Simulation summary

Within PBEsol on HSE06 geometries, a C_N-Zr_Al pair in wurtzite AlN (charge -1, spin 1/2, about Cs symmetry, nucleus: Al with 1 C at 1.91 Å and 3 N at 1.91 to 1.93 Å, 3.29 Å from the atom with the most spin) (remark: rough, as it's sensitive to the k-mesh; the isotropic part lacks core polarization) is found to have an isotropic hyperfine parameter a for ²⁷Al of 16.8 MHz and a ²⁷Al dipolar hyperfine coupling b (A∥ = a_iso + 2b) of 1.82 MHz.
Within LAK with a full core hole on r2SCAN geometries, an O atom (neighbours Ga at 1.83 Å (which has 4 O), Ga at 1.88 Å (4 O), Ga at 1.90 Å (4 O)) in amorphous Ga-Zn oxide (Ga:Zn = 1:1) (defect-free, quenched sample 6, 1 eV broadening, energy scale calibrated to ZnO's measured peak) (remark: not checked against measurements; a learned potential made the glass) is found to have an O K-edge absorption cross section at the 1st of 2 peaks of 0.97 Mb and a peak absorption cross section at the oxygen K edge (2nd peak out of 2) of 0.92 Mb.
Within RPBE, a near-interface dangling-bond defect on a Si atom bonded to three O atoms, in SiO2 on (001) silicon (model 2) (2.6 Å into the amorphous SiO2 from interface 1, total charge 0, reaction: Si• + HF → Si-F + H) (remark: one path at one site in one model; not checked against measurements) is found to have a ΔE of reaction, isolated reactants to isolated products of -0.62 eV.
Within r2SCAN-D4/SMD//B3LYP-D4, the aqueous cleavage of the Ge-H bond of Ge(GeH3)3-H (a cluster model of germanium) by F⁻ with NH4⁺ (direct reaction with 1 M pre-associated etchant without forming an adduct, 3 extra explicit solvent waters) (remark: this method missed its lab check; ωB97M-V's barriers for Ge and SiGe are far above those from measured etch rates) is found to have an activation free energy at 25 °C (largest rise from the reactants or any earlier minimum) of 134.3 kJ mol⁻¹ and a base-10 logarithm of the per-bond Eyring rate in s⁻¹ at 25 °C and a pre-associated etchant concentration of 1 mol L⁻¹ of -10.7.
an O interstitial near the Al2O3/Al0.25Ga0.75N(0001) interface (0.5 Å into the Al0.25Ga0.75N from interface 1, the Ga face, (0001), of Al0.25Ga0.75N against Al2O3, bonded to 1 Al + 3 Ga at charge +2, bonded to 1 Al + 2 Ga at charge -2) was studied in HISS (remark: one site in one model; a metastable level in HSE06; includes a wider rearrangement of the stack; the defect moves or rebonds away from this site; its depth differs with its charge; the same calculation in HSE06 missed its lab check), where its thermodynamic charge transition level ε(-1/-2) referenced to the Al0.25Ga0.75N valence band maximum equals 3.67 eV.
An O atom (bonded to 3 In and 1 Zn; 2.50 Å from the defect) at an O vacancy (charge 0; the missing O was bonded to 2 In and 2 Zn; nearest metals Zn at 1.6 Å, Zn at 1.8 Å, In at 1.8 Å, In at 2.5 Å and Zn at 3.7 Å) in amorphous indium gallium zinc oxide with an atomic ratio of In:Ga:Zn = 3:1:1 was studied in r2SCAN meta-GGA (remark: such values missed their lab check; a learned potential made the glass), where its ¹⁷O quadrupole coupling constant (C_Q) equals -2.32 MHz and its asymmetry parameter η of the electric field gradient tensor equals 0.85.
An O atom (bonded to 3 In and 1 Zn at 1.94 to 2.28 Å) in amorphous In-Zn oxide (In:Zn = 1:2) (defect-free, quenched sample 5) was studied in HSE06 on r2SCAN geometries (remark: such values missed their lab check; a learned potential made the glass), where its ¹⁷O quadrupole coupling constant (C_Q) equals -3.09 MHz.
Ni migration by the vacancy mechanism in IrAl (Pm-3m) (on Ir's site, paired with a vacancy of Ir) was studied in PBEsol on r2SCAN geometries (remark: not checked against measurements; may not be converged with the cell's size), where its solute–vacancy binding enthalpy at 0 K (positive when the pair is bound) equals -0.16 eV.
An Al_Si-Au_Si pair in c-Si (charge 0, spin 1, about C3v symmetry, nucleus: Al with 3 Si at 2.43 Å and 1 Au at 2.56 Å, part of the defect, 2.56 Å from the atom with the most spin) was studied in PBEsol on HSE06 geometries (remark: the ground state is unsure), where its ²⁷Al quadrupolar coupling constant equals 15.1 MHz and its atomic spin population (Voronoi partitioning) equals 0.037 electrons.
polar orthorhombic (Pca21) HfO2 with Sr on 3.12% of the cation sites and W on 3.12% of the cation sites (stress-free, one quasi-random Hf30SrWO64 cell) was studied in r2SCAN+rVV10 (remark: not checked against measurements), where its computed VBM–CBM gap (counting any defect levels) equals 2.76 eV.
Within DD-r2SCAN, a N_O-W_Hf pair in ordered Hf0.5Zr0.5O2 (#7) (alloy with ordered site occupancies, energetically preferred defect structure taken separately for each charge) (remark: the supercell may bias an open shell's anisotropy; not checked against measurements) is found to have a lowest eigenvalue of the elastic dipole tensor in charge state -1, with the Fermi level at the VBM (positive for lattice expansion) of -2.9 eV, an intermediate principal value of the elastic dipole tensor (positive = expansive) for charge state -1, Fermi level at the VBM of 2.3 eV and a maximum eigenvalue of the elastic dipole tensor Pij for q = -1 and EF = E_VBM (positive = expansive) of 3.0 eV.
Within PBEsol on r2SCAN+rVV10 geometries, a polar tetragonal (P4mm) PbZr0.5Ti0.5O3(001) slab between the (001) faces of two short-circuited chromium electrodes (17 cation planes thick, ending in (Zr,Ti)O2, ordered alloy, bcc Cr strained to fit the film, abrupt single-domain model) (remark: not checked against measurements; carriers spilled into the film in r2SCAN+rVV10, so barriers and fields reflect a pinned band edge, not the interface) is found to have an out-of-plane electric field Ez inside the film (negative if antiparallel to P) of -1.7 MV/cm.
interstitial O atom in the vicinity of the a-Al2O3/a-InGaZnO4 interface (depth 6.0 Å in amorphous InGaZnO4 measured from interface 2, 2 O bonds in the +2 charge state, 1 Ga + 3 In + 1 Zn bonds in the -2 charge state) was studied in HSE06 hybrid DFT (remark: one site in one model; a metastable level; the glass itself may hold the carrier; the defect moves or rebonds away from this site; this method missed its lab check; includes rebonding), where its ΔQ (0/-1) equals 21.7 amu^½ Å.
Within rev-vdW-DF2, the band of the torsion of OH bonded to Ga (one mode per cell) at the reacting site before the step O-ZrCl3* + H2O → O-ZrCl2(OH)* + HCl (earlier: ZrCl4 binds at O-H and loses Cl as HCl) on a-InGaZnO4 (6.9 OH/nm²) (A_cell = 1.2 nm²) (remark: not checked against measurements; one small patch, and a learned potential made the glass; other bonds also changed, which the equation doesn't show) is found to have an infrared intensity per cell for polarization perpendicular to the surface of 9.5 km/mol.
Within PW6B95-D3(BJ)//ωB97X-D3(BJ), the reactant complex of the gas-phase ligand exchange RhF6 + In(CH3)3 → Rh(CH3)F5 + In(CH3)2F (quartet) (remark: not checked against measurements) is found to have an enthalpy relative to the separated reactants at 298 K of -388.7 kJ mol⁻¹.
Ruddlesden-Popper Sr5Ti4O13 with 2 Sr replaced by K and 2 Ti replaced by Ta per 2 formula units (most stable configuration found, fully relaxed (zero stress), space group C2, RP cell axes ordered a ≤ b, single domain, clamped, 0 K) was studied in DFT (PBEsol) (remark: the same calculation in r2SCAN+rVV10 missed its lab check; a very soft mode makes the permittivity uncertain along one axis; functionals disagree over twofold along one direction; the cell is polar, so this may be a frozen ferroelectric's response), where its mean static dielectric constant ε0 equals 391, its εs along a equals 560, its εb(0) equals 590 and its c-axis static dielectric constant equals 26.1.